We ran r2SCAN on a (001)-oriented Hf6N5 surface in C2/m (a half layer of N termination above 3 Hf) and found that its surface energy is 2.4 J/m². We ran r²SCAN+rVV10 on the (001) surface of MgHgCd2Se4 in I-42m (ending in half a plane of Cd over 2 Se) and found that its surface energy is 0.6 J/m². When the (10-1) surface of Ba2Yb(BO3)2Cl in P21/m (ending in Ba (out of BaO) over O, O (out of BaO) and B) is calculated with r2SCAN, the surface energy is 0.7 J/m². We ran r²SCAN+rVV10 on the (11-20) surface of InGaAsP in R3m (ending in InGaAsP over InGaAsP) and found that its surface energy is 0.7 J/m². We ran r2SCAN on a (011)-oriented weberite-type NbGd3O7 surface in Cmcm (O termination above 2 O) and found that its surface energy is 0.8 J/m². When a (001)-oriented In3AgAs2Te2 surface in P-4m2 (a half layer of Ag termination above Te) is calculated with r²SCAN+rVV10, the surface energy is 0.3 J/m². We ran r2SCAN on a (110)-oriented AlVCo2 surface in Fm-3m (AlVCo2 termination above AlVCo2) and found that its surface energy is 2.7 J/m². We ran r2SCAN on the (100) surface of BaLu2O4 in Pnma (ending in half a plane of Ba over O) and found that its surface energy is 1.0 J/m². We ran r2SCAN on a (010)-oriented NiCaGe2 surface in Cmcm (Ge termination above Ca) and found that its surface energy is 1.4 J/m². When a (10-11)-oriented Tl3Dy5 surface in P63/mcm (Dy termination above DyTl) is calculated with r2SCAN, the surface energy is 1.1 J/m². When a (011)-oriented Sn2MgF6 surface in P21/c (Sn termination above F) is calculated with r2SCAN, the surface energy is 0.3 J/m². We ran r2SCAN on the (111) surface of Ba2AlSbO6 in Fm-3m (ending in half a plane of Al over BaO3) and found that its surface energy is 1.4 J/m². When a (310)-oriented BeCN2 surface in I-42d (Be termination above N) is calculated with r2SCAN, the surface energy is 0.5 J/m². We ran r2SCAN on the (021) surface of La3Cu in Cmcm (ending in La over LaCu) and found that its surface energy is 0.9 J/m². When the (110) face of cubic perovskite strontium ferrate(IV) in Pm-3m (a half layer of O termination above SrFeO) is calculated with r2SCAN, the surface energy is 1.0 J/m². When the (010) face of Ca2Ta2O7 (calcium pyrotantalate) in Cmc21 (CaO termination above O) is calculated with r2SCAN, the surface energy is 0.6 J/m². We ran r2SCAN on a (11-26)-oriented Ti3NiS6 surface in R-3 (3 S termination above NiTi3) and found that its surface energy is 0.4 J/m². When a (10-10)-oriented SnRhY surface in P-62m (a half layer of SnRhY termination above Sn) is calculated with r2SCAN, the surface energy is 1.4 J/m². We ran r2SCAN on the (001) surface of Ba4Mg(CN2)4F2 in P21/c (ending in BaN2 over C) and found that its surface energy is 0.8 J/m². We ran r2SCAN on a (101)-oriented Ni2BaGe2 surface in I4/mmm (a half layer of Ba termination above Ni) and found that its surface energy is 1.0 J/m². We ran r2SCAN on a (0001)-oriented Al2CuAgO4 surface in P-6m2 (a half layer of Ag termination above O) and found that its surface energy is 1.7 J/m². When a (101)-oriented MnSrBaSe3 surface in Pnma (Mn termination above 3 Se) is calculated with r²SCAN+rVV10, the surface energy is 0.7 J/m². We ran r2SCAN on a (010)-oriented IrAgSr2O6 surface in P-1 (O termination above O and O) and found that its surface energy is 0.7 J/m². When a (010)-oriented GaYSr2Te5 surface in Cmc21 (YTe termination above Te) is calculated with r²SCAN+rVV10, the surface energy is 0.5 J/m². When the (11-20) surface of La3CuSnS7 in P63 (ending in La over La and 2 S) is calculated with r2SCAN, the surface energy is 0.9 J/m². When a (101)-oriented SrVAs2O8 surface in C2/m (O termination above O and 2 O) is calculated with r²SCAN+U, the surface energy is 0.6 J/m². When a (101)-oriented AlPtTm surface in Pnma (TmPt termination above Tm) is calculated with r2SCAN, the surface energy is 1.5 J/m². We ran r2SCAN on a (010)-oriented X1 phase yttrium orthosilicate surface (O termination above Y2O2) and found that its surface energy is 1.1 J/m². When a (10-11)-oriented InHf6N surface in R-3 (a half layer of In termination above Hf) is calculated with r2SCAN, the surface energy is 1.9 J/m². We ran r²SCAN+rVV10 on the (11-1) face of Tl2CS3 (thallium(I) trithiocarbonate) in C2/c (S termination above TlS) and found that its surface energy is 0.2 J/m². When a (101)-oriented InAu2 surface in I4/mmm (a half layer of In termination above Au) is calculated with r2SCAN, the surface energy is 0.6 J/m². When the (10-10) surface of Sc9Ga3O2 in P-3m1 (ending in half a plane of Sc over ScGaO, 2 Sc and ScGa) is calculated with r2SCAN, the surface energy is 1.4 J/m².